| Formula | Symmetry | Case | Functional | Result | measured |
|---|---|---|---|---|---|
| CdN6 | C2 | - | HSE06 hybrid DFT | calculated smallest direct gap 3.621 eV | - |
| YAgS$_{2}$ | P$\bar{3}$m1 | - | HSE06 hybrid DFT | calculated smallest direct gap 2.697 eV; hole mass (harmonic mean over directions) 0.422 m_e; elastic constant C11 117.2 GPa; elastic constant C12 45.80 GPa; elastic constant C13 33.63 GPa; elastic constant C33 109.6 GPa | - |
| LiAgGa$_{2}$S$_{4}$ | I$\bar{4}$ | same cell size and shape as LiAgGa$_{2}$Se$_{4}$ | DD-RSH-CAM | calculated smallest direct gap 3.295 eV | - |
| Sn$_{2}$Si$_{3}$Ge$_{5}$ | R3m | - | HISS+SOC | calculated smallest direct gap 0.401 eV | - |
| Si$_{3}$GeC$_{6}$ | Cm | biaxially strained by +1.5% in the (100) plane | HSE06 hybrid DFT | calculated smallest direct gap 1.901 eV; energy relative to the unstrained cell 7.180 meV/atom; mean in-plane stress, positive in tension 7.458 GPa | - |
| Hf$_{3}$PtS$_{3}$Se$_{5}$ | P3m1 | biaxially strained by -1% in the (0001) plane | mTASK | calculated smallest direct gap 1.692 eV | - |
| Bi$_{2}$O$_{3}$ (bismuth sesquioxide) | R$\bar{3}$c | - | HSE06 hybrid DFT | calculated smallest direct gap 3.617 eV | Bi2O3 (β, tetragonal, P-421c): band gap = 2.58 eV |
| Cd$_{5}$HgS$_{5}$Se | P3m1 | - | DD-RSH-CAM | calculated smallest direct gap 1.583 eV | - |